DFT results

According to r²SCAN, MnPd₃Sn (C2/c, monoclinic) has a magnitude of the Mn spin magnetic moment with spin-orbit coupling of 4.16 μ_B. At the r²SCAN level, Ni2IrZn (Cm) shows a magnitude of the Ir spin magnetic moment with spin-orbit coupling of 0.19 μ_B. According to r²SCAN, Fr₂Rb₃F₆ (C2/m, monoclinic) has a magnitude of the F spin magnetic moment with spin-orbit coupling of 0.13 μ_B and a total ms (with SOC) of 0.90 μB per formula unit. At the r²SCAN level, CoMn₂Te₄ (Fd3̄m, cubic) shows a magnitude of the Co spin magnetic moment with spin-orbit coupling of 2.10 μ_B, a magnitude of the Mn spin magnetic moment with spin-orbit coupling of 4.02 μ_B and a total ms (with SOC) of 5.32 μB per formula unit.